intermediate in the aqueous cleavage of the Ge-O bond of Ge(OH)3-OSiH3 (a cluster model of SiGe's oxide) by OH⁻, 2 further explicit waters, etchant at 1 mol/L, associative path; at this point: adduct; ωB97M-V/SMD//B3LYP-D4; Wiberg bond order between the central Ge and the leaving O 0.55; IAO-derived charge of the germanium center 1.71 e; IAO partial charge of the leaving oxygen atom -1.02 e
Ge-O acid-hydrolysis TS2 of the GeO2 cluster model Ge(OH)3-OGe(OH)3 with H3O⁺ in water, 1 further explicit water, etchant at 1 mol/L, associative path; at this point: H transfer; ωB97M-V/SMD//B3LYP-D4; Wiberg bond order between the central Ge and the leaving O 0.54; IAO-derived charge of the germanium center 1.76 e; IAO partial charge of the leaving oxygen atom -0.85 e
transition state 2 for aqueous-phase rupture of the Ge–O bond by F⁻ in a Ge(OH)3-OGe(OH)3 cluster representing GeO2, 1 further explicit water, etchant at 1 mol/L, associative path; at this point: Ge-O breaks; ωB97M-V/SMD//B3LYP-D4; Wiberg bond order between the central Ge and the leaving O 0.10; IAO-derived charge of the germanium center 1.80 e; IAO partial charge of the leaving oxygen atom -1.01 e
INT2 for Ge–O bond cleavage in Ge(OH)-OGeOH (GeO cluster model) by aqueous HF2⁻, 3 further explicit waters, etchant at 1 mol/L, associative path; at this point: adduct; ωB97M-V/SMD//B3LYP-D4; Wiberg bond order between the central Ge and the leaving O 0.48; IAO-derived charge of the germanium center 0.88 e; IAO partial charge of the leaving oxygen atom -0.76 e; Wiberg bond index (WBI) for the new Ge-F bond 0.52